Simulation summary

| Formula | Space group | System | Method | Remark | Result |
|---|---|---|---|---|---|
| hydroxylated m-HfO2(001) with 7.6 bridging OH/nm² | - | band of the bend of OH bonded to two Hf (the 2nd highest in wavenumber of 4 such; one mode per cell) at the reacting site after the step O-H* + O-HfCl3* → (O)2HfCl2* + HCl (earlier: HfCl4 binds at O-H and loses Cl as HCl; one surface proton had also moved), 1.1 nm² supercell | DFT-PBEsol | not checked against measurements; the product may have lower forms | absolute IR intensity A per cell (E-field perpendicular to the surface) 22 km/mol |
| rutile (TiO2) | - | titanium-site technetium, total magnetic moment 2 μB for q = -1 and 3 μB for q = -2 | DD-r2SCAN | depends on the cell's size; such values missed their lab check | lattice relaxation energy in charge state -1, starting from the relaxed structure of charge state -2 0.81 eV; S_HR in charge state -1, from the geometry of charge state -2 17; effective phonon energy ħΩ in charge state -1, along the -1/-2 configuration coordinate 38 meV; effective phonon energy ħΩ in charge state -2, along the -1/-2 configuration coordinate 31 meV |
| MoSe2(0001) surface | P63/mmc | 2H polytype, 26.2 Å thick slab, (1×1) relaxation, cleavage between atomic planes spaced 3.24 Å, Se outermost top and bottom | r2SCAN+rVV10 | may be a surface state | ionization potential (IP) of the highest occupied state 5.24 eV |
| wurtzite ZnO | - | oxygen-site nitrogen neighboring oxygen-site sulfur, charge 0, spin 1/2, about Cs symmetry, nucleus: O with 4 Zn at 1.96 to 1.98 Å, 6.26 Å from the atom with the most spin, mean of 2 alike | DFT-HSE06 | - | smallest-magnitude principal value of the ¹⁷O hyperfine tensor -0.98 MHz; intermediate-magnitude principal value of the ¹⁷O hyperfine tensor -1.01 MHz; ¹⁷O A-tensor eigenvalue of largest magnitude -4.48 MHz; core spin-polarisation contribution to A_iso(¹⁷O) 0.94 MHz |